Calculated properties

Zr5S2Se8 (space group C2/m), neutral Se vacancy (site 4 of 4), 30-atom cell; r2SCAN+D3(BJ) (remark: doubtful: the moment doesn't fit the electron count, so bands are partly filled on this k-mesh); net spin moment of the cell 1.108 μB; largest spin moment on one atom 0.288 μB